Simulation summary

- W (Im-3m), (110) surface, 6.7 Å film: DFT (PBEsol) average DOS within approximately ±0.2 eV of the Fermi level 0.895 states/eV per atom
- 1T-S₂Ta (P-3m1): SCAN average DOS within approximately ±0.2 eV of the Fermi level 0.456 states/eV per atom, average band velocity magnitude at E_F 5.717 10⁵ m/s
- 4H-NbSe2 (P-6m2), sheet, 3 layers: DFT (PBEsol) average DOS within approximately ±0.2 eV of the Fermi level 0.836 states/eV per atom
- Ni₃Sn (Pmmn), (1 0 0) surface, 4.3-Å-thick slab: r2SCAN meta-GGA average DOS within approximately ±0.2 eV of the Fermi level 1.495 states/eV per atom
- AgIn₃Ni (P3m1), (11-20) surface, 7.0-Å-thick slab: r²SCAN+rVV10 (remark: doubtful) average DOS within approximately ±0.2 eV of the Fermi level 0.445 states/eV per atom
- LaAlGe, (110) film, about 8 Å thick: DFT-LDA average DOS within approximately ±0.2 eV of the Fermi level 0.489 states/eV per atom
- B₂CoV (I-4m2), (1 0 0) surface, 7.4-Å-thick slab: DFT (PBEsol) average DOS within approximately ±0.2 eV of the Fermi level 0.712 states/eV per atom
- Ge₂Sr, film, in (11-20) orientation,, thickness ≈ 8 Å, Ca substituted for the outermost Sr: DFT (PBE) average DOS within approximately ±0.2 eV of the Fermi level 0.390 states/eV per atom
- Au3In2Ga4 (P-3m1): DFT (PBE) average DOS within approximately ±0.2 eV of the Fermi level 0.326 states/eV per atom
- HfTiGe2Si2 (C2), (100) surface, 8.8 Å film: DFT (PBE) average DOS within approximately ±0.2 eV of the Fermi level 0.472 states/eV per atom
- NbS₄Sc (P2/m), freestanding sheet, 2L: PBE+D3(BJ) average DOS within approximately ±0.2 eV of the Fermi level 0.108 states/eV per atom
- rock-salt SbSc: DFT (PBEsol) average DOS within approximately ±0.2 eV of the Fermi level 0.186 states/eV per atom, average band velocity magnitude at E_F 6.572 10⁵ m/s
- HfRe2 (P63/mmc), (10-10) surface, 9.0 Å film: DFT (PBEsol) average DOS within approximately ±0.2 eV of the Fermi level 0.977 states/eV per atom
- Co2Cu (P-3m1), (11-20) surface, 3.7 Å film: DFT (PBEsol) average DOS within approximately ±0.2 eV of the Fermi level 0.960 states/eV per atom, spin polarisation in the vicinity of the Fermi level -64.28 %, largest atomic spin magnetic moment 1.849 μ_B
- CSTiZr (R3m), (11-20) surface, 10.0-Å-thick slab: DFT (PBE) average DOS within approximately ±0.2 eV of the Fermi level 0.370 states/eV per atom
- GaIrLi₂ (F-43m), (1 1 0) surface, 8.4-Å-thick slab: r2SCAN meta-GGA average DOS within approximately ±0.2 eV of the Fermi level 0.415 states/eV per atom